DFT results

Calculations on a defect pair of a B-on-C substitution and an Al-on-Si substitution in 4H-SiC (4H polytype, charge +1, spin 1/2, on the hexagonal site of Si and the quasi-cubic site of C, about Cs symmetry, nucleus: Si with 4 C at 1.88 to 1.89 Å, 4.74 Å from the atom with the most spin, mean of 2 alike) with HSE06 (remark: this charge is never the stable one; probably depends on the cell's size; rough, as it's sensitive to the k-mesh; the isotropic part lacks core polarization) yield an A_iso(²⁹Si) of 11.9 MHz and a ²⁹Si anisotropic HFCC A_aniso (A∥ = A_iso + 2A_aniso) of -2.17 MHz.
With DD-PBE0 on HSE06 geometries, we obtain for a defect pair of a substitutional Ge atom and a substitutional Au atom in Si-I (charge +1, spin 1, about Cs symmetry, nucleus: Si with 4 Si at 2.35 to 2.36 Å, 5.95 Å from the atom with the most spin, mean of 2 alike) (remark: the ground state is unsure; the isotropic part lacks core polarization) an A_iso(²⁹Si) of -8.79 MHz and a ²⁹Si anisotropic HFCC A_aniso (A∥ = A_iso + 2A_aniso) of -2.38 MHz.